DFT results

| Crystal | Symmetry | Functional | Magnetic moment [μ_B/atom] |
|---|---|---|---|
| Pd₅Au₂Sb | I4/mmm, No. 139 | r²SCAN | 0.0 |
| trirutile magnesium tantalate | - | r²SCAN | 0.0 |
| La₂GeH₂ | I4/mmm, No. 139 | r²SCAN | 0.0 |
| BaIn₂Te₄ | Cccm, No. 66 | r²SCAN+rVV10 | 0.0 |